Computed values

According to rVV10, Pt4S3Se5 (space group P3m1) (+2% biaxial strain in the (0001) plane) has a wavenumber of the lowest-lying optical phonon at the Brillouin zone centre (negative if imaginary) of 26.29 cm-1.
According to PET-OMAD-S (machine-learned potential), D1a WNi4 (+2.4% uniaxial strain along [110], other dimensions held) has a wavenumber of the lowest-lying optical phonon at the Brillouin zone centre (negative if imaginary) of 165.3 cm-1.
At the HSE06 hybrid DFT level, TiMoN (space group P4/nmm) shows a wavenumber of the lowest-lying optical phonon at the Brillouin zone centre (negative if imaginary) of 146.7 cm-1.
At the vdW-DF2 level, ordered AlP0.4As0.6 (space group I-4m2) shows a wavenumber of the lowest-lying optical phonon at the Brillouin zone centre (negative if imaginary) of 78.79 cm-1.